First-principles data

atomic I adsorbed on Ru/Si-terminated CsCl-type RuSi(110) precovered with 2.1 tmm per nm², 0.97 nm² cell, tmm: trimethylenemethane; RPBE//rev-vdW-DF2 (remark: the same calculation in rev-vdW-DF2 missed its lab check on clean surfaces); E<sub>ads</sub> (negative if bound): -2.04 eV; adsorption energy penalty vs. the clean surface (positive = weaker binding): 0.08 eV
clean (100) facet of ZrN, ordered monolayer of the carboxylic acid C7H6O2 (R-COOH → RCOO* + ½ H2, R = phenyl), 3.18 molecules per nm², 1 per cell; rev-vdW-DF2 (remark: this kind of calculation missed its lab check; such changes were mostly too negative); coating-induced work function change: -0.14 eV
theta-Al<sub>2</sub>O<sub>3</sub>, complex of a Si-for-Al substitution and a Si-for-Al substitution, charge -1, spin 1/2, on the Al site with 4 O at a mean 1.77 Å and the Al site with 6 O at a mean 1.93 Å, about Cs symmetry, nucleus: Si with 3 O at 1.67 to 1.70 Å and 1 Si at 2.23 Å, part of the defect and with the most spin; DFT-HSE06 (remark: this charge is never the stable one; the isotropic part lacks core polarization); Si-29 contact hyperfine constant: -83.9 MHz; anisotropic ²⁹Si hyperfine constant b (A∥ = a + 2b): -18.3 MHz
cubic diamond (C), complex of Ge on a lattice site and O on a lattice site, charge -1, spin 1/2, about C1 symmetry, nucleus: C with 1 O at 1.31 Å and 3 C at 1.50 to 1.53 Å, 3.03 Å from the atom with the most spin; r2SCAN on HSE06 geometries (remark: in a test radical the isotropic part was over 25% off the all-electron value); ¹³C isotropic hyperfine parameter a<sub>iso</sub>: 29.6 MHz; dipolar ¹³C hyperfine coupling constant T (A∥ = a<sub>iso</sub> + 2T): 4.80 MHz
amorphous SiO2 with 4.1 OH per nm², band of the Si-O stretch of OH bonded to Si (2 modes per cell) at the reacting site after the step O-H* + Si(nPr)(OMe)3 → O-Si(nPr)(OMe)2* + MeOH, 1.5 nm² cell; DFT-PBEsol (remark: one small patch, and a learned potential made the glass; another conformer than in r2SCAN+rVV10; the product may have lower forms); average bond length for the stretching mode: 1.624 angstrom
vacant oxygen site near the boundary between the Al<sub>2</sub>O<sub>3</sub> overlayer and indium-terminated InP(001), 5.8 Å into the amorphous Al2O3 from interface 1, the upper cation-terminated (001) face of InP against Al2O3, at a site bonded to 3 Al; DFT-HSE06 (remark: one site in one model); total spin magnetisation in charge state 0: 0.00 μ_B; smallest Al-Al interatomic distance across the vacant site (charge state 0): 2.57 angstrom
aqueous half-reaction [TiO2Cl(OH)]²⁻ + H2O + H⁺ + e⁻ ⇌ [TiCl(OH)4]²⁻; ωB97M-V/SMD//B3LYP-D4 with no outer waters (remark: this method missed its lab check; the method's mean absolute error on like measurements is 0.49 V); standard half-cell reduction potential versus SHE: -0.06 V
NbSi<sub>2</sub> (space group No. 180), Re dissolved, rich limits set by the pure elements or spontaneous vacancies, ignoring other compounds; optB86b-vdW on r2SCAN geometries (remark: the same calculation in r2SCAN missed its lab check); Nb-rich equilibrium activation enthalpy of diffusion via V_Nb, with its most stable site as the zero of energy: 8.42 eV; Si-rich equilibrium activation enthalpy of diffusion via V_Nb, with its most stable site as the zero of energy: 6.82 eV
self-trapped holes (a peroxide at charge +2) in amorphous In-Ga oxide (In:Ga = 1:5), on atoms within a few Å of an O site at the top of the valence band, originally bonded to Ga at 1.85 Å, Ga at 1.90 Å, In at 2.23 Å; DFT-r2SCAN (remark: a learned potential made the glass; not checked against measurements, and a related check on crystals missed; a single hole may be bound too weakly; one site in one model); U_eff: -0.17 eV
antiparallel AbC BaaB stacking of a GaSe-prototype InS layer on a ZrSe<sub>2</sub> layer, sites lettered from the bottom, anions in capitals, strained to a common lattice; rev-vdW-DF2 (remark: not checked against measurements; sensitive to the choice of valence shells); energy relative to AbC AccA stacking: 13.27 meV per unit cell; interlayer gap Δz between the interfacial atomic planes: 3.049 angstrom
ordered Mg<sub>0.5</sub>Zn<sub>0.5</sub>O (space group No. 26), Co-for-Zn substitution, an ordered alloy; DFT-HSE06 (remark: less sure for a partly filled d or f shell; the host's gap may be too narrow; this method missed its lab check); (+1/0) CTL above the VBM: 1.57 eV; (+1/0) CTL below the CBM: 2.30 eV
a shorted capacitor of wurtzite Al0.67Sc0.33N (0001) between Mo(110) electrodes, 8 cation planes thick, ordered alloy with zigzag chains of the rarer cation, bcc Mo strained to fit the film, single domain, with Si in place of all the outermost cations at its top interface, polarized toward the top interface; TASK on r2SCAN+rVV10 geometries (remark: the same calculation in HSE06 missed its lab check); electron barrier height for polarization directed away from the interface: 1.36 eV; electron injection barrier at the electrode to which the polarization points: 2.50 eV; hole SBH at the interface on the tail side of the polarization vector: 2.66 eV; Φ<sub>p</sub> (P pointing toward the interface): 1.52 eV